DFT results

HfIrSn in P-62m | r²SCAN | rigidity modulus 72 GPa | Young's modulus E 190 GPa
Y4Ti3O12 in R-3 | r²SCAN | rigidity modulus 92 GPa | Young's modulus E 236 GPa
chalcopyrite MgGeP₂ | r2SCAN+rVV10 | rigidity modulus 34 GPa | Young's modulus E 89 GPa
ThTe₃ in Cmcm | r2SCAN+rVV10 | rigidity modulus 21 GPa | Young's modulus E 53 GPa
nevskite (BiSe) | r2SCAN+D4 | rigidity modulus 17 GPa | Young's modulus E 44 GPa
CaLu2Te4 in P2/m | r²SCAN | rigidity modulus 25 GPa | Young's modulus E 61 GPa
Hg2CdTe2Se in P3m1 | r²SCAN | rigidity modulus 14 GPa | Young's modulus E 38 GPa
BiCd2AlO6 in P21/c | r2SCAN+rVV10 | rigidity modulus 84 GPa | Young's modulus E 217 GPa